Computed values

1. Ta2VC3 (Immm, No. 71), +1.5% biaxial strain in the (100) plane: LDA first-shell Ta bond distance (max.) 2.211 Å, (100) out-of-plane strain -0.930 %
2. Y2TiAlO6 (P4/mmm): PBEsol magnetic moment 0.0 μB/atom
3. HfTa2C3 (P-3m1, No. 164), -1% uniaxial strain along [1-100]: PBEsol cell volume per atom 11 Å^3/atom
4. GaSe, two-dimensional structure, +3% uniaxial strain in its plane, at right angles to a shortest lattice vector, other dimensions held: MACE-MPA-0 (machine-learned potential) (remark: without LO-TO splitting) ω_max(Γ) 275 cm^-1
5. SnWO5 (Pm, No. 6), -1% biaxial strain in the (001) plane: PBE calculated band gap Eg 0.4 eV
6. Zr2NbMo2C5 (I4/mmm, No. 139): PET-MAD-S 1.6 (machine-learned potential) wavenumber of the lowest-lying optical phonon at the Brillouin zone centre (negative if imaginary) -47.13 cm^-1
7. CaAl2Si2 (P-3m1, No. 164): PBE E_form -0.3 eV atom⁻¹
8. Ga2Al3As5 (R3m), -4.5% biaxial strain in the (10-10) plane: PET-OMat-S (machine-learned potential) cell volume per atom 22 Å^3/atom